Calculated properties

[r2SCAN] BaMo2O4(PO4)2 (P21/c), at 600 K: 50% thermal conductivity accumulation frequency = 55 cm^-1, 90% thermal conductivity accumulation frequency = 319 cm^-1
[r2SCAN] monoclinic Pb2UTeO8 (P21/c, No. 14), T/K = 600: 50% thermal conductivity accumulation frequency = 42 cm^-1, 90% thermal conductivity accumulation frequency = 361 cm^-1
[r2SCAN+rVV10] hexagonal Ba2Zn2Bi2O (barium zinc bismuth oxide) (P63/mmc, No. 194), T/K = 300: 50% thermal conductivity accumulation frequency = 41 cm^-1, 90% thermal conductivity accumulation frequency = 82 cm^-1
[r2SCAN] orthorhombic AgPd2(PO4)2 (Fddd, No. 70), T/K = 300: 50% thermal conductivity accumulation frequency = 50 cm^-1, 90% thermal conductivity accumulation frequency = 162 cm^-1
[r2SCAN] tetragonal zinc thiogallate (P-42m, No. 111), T/K = 600: 50% thermal conductivity accumulation frequency = 55 cm^-1, 90% thermal conductivity accumulation frequency = 108 cm^-1
[r2SCAN+rVV10] monoclinic BaSeF (C2/m, No. 12), T/K = 300: 50% thermal conductivity accumulation frequency = 51 cm^-1, 90% thermal conductivity accumulation frequency = 106 cm^-1
[r2SCAN+U] Mn-cordierite (Mn2Al4Si5O18), T/K = 600: 50% thermal conductivity accumulation frequency = 58 cm^-1, 90% thermal conductivity accumulation frequency = 290 cm^-1
[r2SCAN] orthorhombic Ta2Pd3S8 (tantalum palladium sulfide) (Pbam, No. 55), T/K = 600: 50% thermal conductivity accumulation frequency = 48 cm^-1, 90% thermal conductivity accumulation frequency = 122 cm^-1
[r2SCAN] tetragonal BaLa2ZnS5 (barium lanthanum zinc sulfide) (I4/mcm, No. 140), T/K = 300: 50% thermal conductivity accumulation frequency = 40 cm^-1, 90% thermal conductivity accumulation frequency = 134 cm^-1
[r2SCAN] monoclinic CsDyMo2O8 (cesium dysprosium molybdenum oxide) (P2/c, No. 13), T/K = 300: 50% thermal conductivity accumulation frequency = 60 cm^-1, 90% thermal conductivity accumulation frequency = 377 cm^-1
[r2SCAN] monoclinic BaMg3GeN4 (Cm, No. 8), T/K = 600: 50% thermal conductivity accumulation frequency = 64 cm^-1, 90% thermal conductivity accumulation frequency = 324 cm^-1
[r2SCAN] La3O3S (R-3), at 300 K: 50% thermal conductivity accumulation frequency = 52 cm^-1, 90% thermal conductivity accumulation frequency = 103 cm^-1
[r2SCAN] tetragonal Cu2AlBSe4 (I-4, No. 82), T/K = 300: 50% thermal conductivity accumulation frequency = 37 cm^-1, 90% thermal conductivity accumulation frequency = 73 cm^-1
[r2SCAN] tetragonal LiCu2AsS4 (I-42m, No. 121), T/K = 300: 50% thermal conductivity accumulation frequency = 39 cm^-1, 90% thermal conductivity accumulation frequency = 68 cm^-1
[r2SCAN] rhombohedral BiMg2ScO6 (bismuth magnesium scandium oxide) (R3, No. 146), T/K = 300: 50% thermal conductivity accumulation frequency = 63 cm^-1, 90% thermal conductivity accumulation frequency = 121 cm^-1
[r2SCAN] tetragonal LiBeP (lithium beryllium phosphide) (P4/nmm, No. 129), T/K = 600: 50% thermal conductivity accumulation frequency = 143 cm^-1, 90% thermal conductivity accumulation frequency = 304 cm^-1